PBE0-D3(BJ)//ωB97X-D3(BJ) gives the gas-phase dissociative ionization e⁻ + ReF4 → ReF3⁺ + F + 2 e⁻ (remark: not checked against measurements) a thermochemical threshold energy at 0 K of 13.48 eV.

PBE0-D3(BJ)//ωB97X-D3(BJ) gives the CO⁺ + Cr(CO)2 + 2e⁻ fragmentation channel of gas-phase Cr(CO)3 under electron impact (remark: not checked against measurements; a ground state's spin is unsure) a thermochemical threshold energy at 0 K of 15.26 eV.

PBE0-D3(BJ)//ωB97X-D3(BJ) predicts that the gas-phase dissociative ionization e⁻ + Zn(Me-amd) → Zn + Me-amd⁺ (rearranged) + 2 e⁻ (Me-amd: N,N'-dimethylacetamidinato) (remark: not checked against measurements) has a thermochemical threshold energy at 0 K of 9.36 eV.

CCSD(T)//ωB97X-D3(BJ) gives the gas-phase electron–ReOCl2 collision process yielding the ReOCl⁺ fragment ion, a neutral Cl atom and 2 free electrons (remark: not checked against measurements; some of this molecule's thresholds have a large triples correction) a thermochemical threshold energy at 0 K of 13.22 eV.

PBE0-D3(BJ)//ωB97X-D3(BJ) gives the gas-phase dissociative electron attachment e⁻ + Ti(NEtMe)4 → Ti(NEtMe)3⁻ + NEtMe (remark: not checked against measurements) a thermochemical threshold energy at 0 K of 3.05 eV.

CCSD(T)//ωB97X-D3(BJ) predicts that the gas-phase DEA reaction ScOCl + e⁻ → ScCl + O⁻ (remark: not checked against measurements; a ground state's spin is unsure) has a thermochemical threshold energy at 0 K of 5.71 eV.

CCSD(T)//ωB97X-D3(BJ) predicts that the gas-phase dissociative electron attachment e⁻ + TaEtCl → TaCl + C2H5⁻ (remark: not checked against measurements; a ground state's spin is unsure; spin-contaminated) has a thermochemical threshold energy at 0 K of 3.36 eV.

PBE0-D3(BJ)//ωB97X-D3(BJ) gives the gas-phase reaction of Ir(OH) with a free electron to produce Ir and the OH⁻ anion (remark: not checked against measurements) a thermochemical threshold energy at 0 K of 1.64 eV.

B2GP-PLYP-D3(BJ)//ωB97X-D3(BJ) predicts that the gas-phase DEA reaction C2F5CH2OH + e⁻ → CF3CF2CHOH + H⁻ (parent molecule: 2,2,3,3,3-pentafluoro-1-propanol) (remark: not checked against measurements) has a thermochemical threshold energy at 0 K of 3.43 eV.

B2GP-PLYP-D3(BJ)//ωB97X-D3(BJ) gives the gas-phase electron-impact dissociative ionization CH + e⁻ → H⁺ + C + 2e⁻ (remark: not checked against measurements) a thermochemical threshold energy at 0 K of 16.93 eV.

ωB97M-V//ωB97X-D3(BJ) predicts that the gas-phase ion-pair formation e⁻ + Ti(NEtMe)2 → Ti(NEtMe)⁻ + NEtMe⁺ (rearranged) + e⁻ (remark: not checked against measurements) has a thermochemical threshold energy at 0 K of 7.92 eV.

ωB97M-V//ωB97X-D3(BJ) predicts that the process e⁻ + W(C2H4)(CO)4 → W(C2H4)(CO)3⁻ + CO (DEA, gas phase) (remark: not checked against measurements) has a thermochemical threshold energy at 0 K of 0.00 eV.

PBE0-D3(BJ)//ωB97X-D3(BJ) gives the gas-phase ion-pair formation e⁻ + Te(tBu)F → Te(tBu)⁺ + F⁻ + e⁻ (remark: not checked against measurements) a thermochemical threshold energy at 0 K of 8.19 eV.

B2GP-PLYP-D3(BJ)//ωB97X-D3(BJ) predicts that electron-impact ion-pair formation from gas-phase AsOF3 giving AsF3⁺ and O⁻ (remark: not checked against measurements) has a thermochemical threshold energy at 0 K of 13.66 eV.

ωB97M-V//ωB97X-D3(BJ) predicts that the gas-phase dissociative electron attachment e⁻ + Si(OMe)(OEt) → Si(OMe)⁻ + OEt (remark: not checked against measurements; a structure keeps a stray imaginary mode) has a thermochemical threshold energy at 0 K of 4.41 eV.

ωB97M-V//ωB97X-D3(BJ) gives dissociative electron ionisation of an isolated SiCl2(OH) molecule into SiCl2⁺, neutral OH and 2 outgoing electrons (remark: not checked against measurements) a thermochemical threshold energy at 0 K of 13.02 eV.

r2SCAN-D4//ωB97X-D3(BJ) gives the CF3⁺ + CHF2CF2 + 2e⁻ fragmentation channel of gas-phase CF3CF2CHF2 under electron impact (parent molecule: 1,1,1,2,2,3,3-heptafluoropropane) a thermochemical threshold energy at 0 K of 12.75 eV.

B2GP-PLYP-D3(BJ)//ωB97X-D3(BJ) gives the gas-phase electron–SnHBr2 collision process yielding the SnHBr⁺ fragment ion, a neutral Br atom and 2 free electrons (remark: not checked against measurements) a thermochemical threshold energy at 0 K of 10.82 eV.

B2GP-PLYP-D3(BJ)//ωB97X-D3(BJ) gives the gas-phase DEA reaction HfOF + e⁻ → HfO + F⁻ (remark: not checked against measurements) a thermochemical threshold energy at 0 K of 2.43 eV.

PBE0-D3(BJ)//ωB97X-D3(BJ) predicts that the gas-phase electron–SiH2ClBr collision process yielding the SiH2Cl⁺ fragment ion, a neutral Br atom and 2 free electrons (remark: not checked against measurements) has a thermochemical threshold energy at 0 K of 11.89 eV.

ωB97M-V//ωB97X-D3(BJ) gives the gas-phase dissociative ionization e⁻ + Ni(OH)(Me-amd) → Ni(OH) + Me-amd⁺ (rearranged) + 2 e⁻ (Me-amd: N,N'-dimethylacetamidinato) (remark: not checked against measurements) a thermochemical threshold energy at 0 K of 11.81 eV.

CCSD(T)//ωB97X-D3(BJ) predicts that the gas-phase ion-pair formation e⁻ + AlH3(thf) → AlH3⁻ + THF⁺ + e⁻ (thf: tetrahydrofuran) (remark: not checked against measurements) has a thermochemical threshold energy at 0 K of 10.12 eV.

PBE0-D3(BJ)//ωB97X-D3(BJ) predicts that the gas-phase ion-pair formation e⁻ + GeMe3(dmae) → GeMe2(dmae)⁺ + CH3⁻ + e⁻ (dmae: 2-dimethylaminoethoxo) (remark: not checked against measurements) has a thermochemical threshold energy at 0 K of 7.77 eV.

PBE0-D3(BJ)//ωB97X-D3(BJ) gives the gas-phase ion-pair formation e⁻ + Hacnac → acnac⁺ (rearranged) + H⁻ + e⁻ (parent molecule: 4-methylamino-3-penten-2-one, acnac: the neutral radical of the 4-methylamino-3-penten-2-onato ligand) (remark: not checked against measurements) a thermochemical threshold energy at 0 K of 9.38 eV.

ωB97M-V//ωB97X-D3(BJ) gives the gas-phase ion-pair formation e⁻ + GaCl(NMe3) → Ga(NMe3)⁺ + Cl⁻ + e⁻ (remark: not checked against measurements) a thermochemical threshold energy at 0 K of 5.95 eV.

PBE0-D3(BJ)//ωB97X-D3(BJ) predicts that the gas-phase dissociative electron attachment e⁻ + Rh(EtCp)(CO) → Rh(CO) + EtCp⁻ (remark: not checked against measurements; a ground state's spin is unsure) has a thermochemical threshold energy at 0 K of 1.32 eV.

r2SCAN-D4//ωB97X-D3(BJ) predicts that the gas-phase dissociative ionization e⁻ + RuH(CO)4 → Ru(CO)4⁺ + H + 2 e⁻ (remark: not checked against measurements) has a thermochemical threshold energy at 0 K of 10.07 eV.

ωB97M-V//ωB97X-D3(BJ) gives the gas-phase electron–SiH2(AsH3) collision process yielding the SiH(AsH3)⁺ fragment ion, a neutral H atom and 2 free electrons (remark: not checked against measurements) a thermochemical threshold energy at 0 K of 9.96 eV.

r2SCAN-D4//ωB97X-D3(BJ) gives the gas-phase ion-pair formation e⁻ + PMe2(iPr) → PMe(iPr)⁺ + CH3⁻ + e⁻ (remark: not checked against measurements) a thermochemical threshold energy at 0 K of 10.37 eV.

PBE0-D3(BJ)//ωB97X-D3(BJ) predicts that dissociative electron ionisation of an isolated BF(OH2) molecule into BF⁺, neutral H2O and 2 outgoing electrons (remark: not checked against measurements; the neutral has a lower form) has a thermochemical threshold energy at 0 K of 10.91 eV.

CCSD(T)//ωB97X-D3(BJ) predicts that electron-impact ion-pair formation from gas-phase CaF2 giving CaF⁺ and F⁻ (remark: not checked against measurements) has a thermochemical threshold energy at 0 K of 8.54 eV.

r2SCAN-D4//ωB97X-D3(BJ) predicts that the process e⁻ + Rh(CO)(NH3) → Rh(NH3)⁻ + CO (DEA, gas phase) (remark: not checked against measurements) has a thermochemical threshold energy at 0 K of 2.64 eV.